Ti3InSi2 (space group P4/mmm), on the lattice of Ti3InAl2 by r2SCAN => DOS near E_F (about ±0.2 eV) 0.622 states/eV per atom, Drude plasma energy ħω_p averaged over directions 3.751 eV, free-carrier plasma energy in the ab plane 4.243 eV, c-axis Drude plasma frequency 2.491 eV, direction-averaged ρλ 14.16 10⁻¹⁶ Ω m², basal-plane resistivity scaling figure of merit (ρ_0λ) 11.03 10⁻¹⁶ Ω m²